Calculated properties

Formula  Case  Functional  Remark  Result
InGaZnO4 (amorphous)  Zn atom (neighbours O at 1.99, 1.99, 1.99 and 2.00 Å; nearest metal Zn at 2.81 Å; 4.59 Å from the defect) at an O vacancy (charge +1; the missing O was bonded to 1 In, 1 Ga and 2 Zn; nearest metals Ga at 1.9 Å, Zn at 2.3 Å, In at 2.4 Å, Zn at 2.4 Å and In at 3.6 Å)  LAK on r²SCAN geometries  a learned potential made the glass; it may ionize in a larger cell; this form is never the stable one in HSE06  s-projected atomic spin population (PAW sphere) 0.004 electrons; p contribution to the atom's net spin in its projector augmented-wave (PAW) sphere 0.003 electrons; d-orbital spin population in the atom's PAW sphere 0.001 electrons
gallium zinc oxide (amorphous, 1 Ga per 2 Zn)  Zn atom (neighbours O at 1.93, 1.95 and 2.00 Å; H at 1.69 Å; nearest metal Zn at 3.02 Å; 1.69 Å from the defect) at interstitial H (charge 0; as H on metal; nearest metals Zn at 1.6 Å, Zn at 1.7 Å, Ga at 2.6 Å, Zn at 2.7 Å and Zn at 2.9 Å)  LAK on r²SCAN geometries  a learned potential made the glass; the structure isn't a minimum in HSE06; this form is never the stable one in HSE06  s-projected atomic spin population (PAW sphere) -0.004 electrons; p contribution to the atom's net spin in its projector augmented-wave (PAW) sphere 0.003 electrons; d-orbital spin population in the atom's PAW sphere 0.043 electrons
indium gallium oxide (amorphous, 1 In per 5 Ga)  Ga atom (neighbours O at 1.84, 1.86, 1.88 and 1.97 Å; nearest metal Ga at 2.74 Å; 4.12 Å from the defect) at an O vacancy (charge +1; the missing O was bonded to 1 In and 2 Ga; nearest metals Ga at 1.8 Å, In at 2.0 Å, Ga at 2.5 Å, Ga at 3.4 Å and Ga at 3.5 Å)  r²SCAN  a learned potential made the glass  s-projected atomic spin population (PAW sphere) 0.009 electrons; p contribution to the atom's net spin in its projector augmented-wave (PAW) sphere 0.006 electrons; d-orbital spin population in the atom's PAW sphere 0.000 electrons
amorphous phase of In-Ga-Zn-O with 1:2:1 cation stoichiometry  O atom (neighbours Ga at 1.86 Å (which has 3 O), Ga at 1.99 Å (6 O), In at 2.11 Å (6 O), In at 2.57 Å (5 O); 2.87 Å from the defect) at an O vacancy holding one H (charge 0; as H on metal; the missing O was bonded to 2 Ga and 1 Zn; nearest metals Ga at 1.6 Å, Zn at 2.1 Å, Ga at 2.3 Å, Ga at 3.1 Å and Zn at 3.1 Å)  r²SCAN  a learned potential made the glass; this form is never the stable one in HSE06  s-projected atomic spin population (PAW sphere) 0.004 electrons; p contribution to the atom's net spin in its projector augmented-wave (PAW) sphere 0.058 electrons
amorphous In-Ga-Zn oxide (In:Ga:Zn = 1:3:2)  H atom (neighbours Ga at 1.56 Å (which has 3 O), Ga at 1.95 Å (3 O); nearest O at 2.52 and 2.66 Å) at an O vacancy holding one H (charge 0; as H on metal; the missing O was bonded to 2 Ga and 1 Zn; nearest metals Ga at 1.7 Å, Zn at 1.9 Å, Ga at 1.9 Å, Ga at 2.9 Å and Zn at 3.5 Å)  HSE06 on r²SCAN geometries  a learned potential made the glass; this form is never the stable one in HSE06  s-projected atomic spin population (PAW sphere) 0.026 electrons
amorphous Ga2O3  Ga atom (neighbours O at 1.81, 1.86, 1.86 and 1.86 Å; nearest metal Ga at 2.78 Å; 4.67 Å from the defect) at an O vacancy (charge +1; the missing O was bonded to 3 Ga; nearest metals Ga at 1.7 Å, Ga at 2.5 Å, Ga at 2.6 Å, Ga at 3.6 Å and Ga at 3.6 Å)  HSE06 on r²SCAN geometries  a learned potential made the glass; this form is never the stable one in HSE06  s-projected atomic spin population (PAW sphere) 0.002 electrons; p contribution to the atom's net spin in its projector augmented-wave (PAW) sphere 0.002 electrons; d-orbital spin population in the atom's PAW sphere 0.001 electrons
gallium zinc oxide (amorphous, 1 Ga per 5 Zn)  O atom (neighbours Ga at 1.84 Å (which has 3 O), Ga at 1.93 Å (5 O), Zn at 2.10 Å (4 O), Zn at 2.17 Å (4 O); 2.33 Å from the defect) at an O vacancy (charge +1; the missing O was bonded to 1 Ga and 3 Zn; nearest metals Ga at 1.7 Å, Zn at 1.9 Å, Zn at 2.5 Å, Zn at 2.7 Å and Ga at 3.2 Å)  r²SCAN  a learned potential made the glass; this form is never the stable one in HSE06  s-projected atomic spin population (PAW sphere) 0.007 electrons; p contribution to the atom's net spin in its projector augmented-wave (PAW) sphere 0.067 electrons
amorphous phase of In-Ga-Zn-O with 1:4:1 cation stoichiometry  O atom (neighbours Ga at 1.93 Å (which has 5 O), Ga at 1.96 Å (3 O), In at 2.19 Å (5 O); 2.74 Å from the defect) at an O vacancy holding two H (charge +1; as H2; the missing O was bonded to 3 Ga; nearest metals Ga at 1.9 Å, Ga at 2.4 Å, Ga at 2.8 Å, Ga at 3.0 Å and Ga at 3.2 Å)  LAK on r²SCAN geometries  a learned potential made the glass; this form is never the stable one in HSE06  s-projected atomic spin population (PAW sphere) 0.007 electrons; p contribution to the atom's net spin in its projector augmented-wave (PAW) sphere 0.052 electrons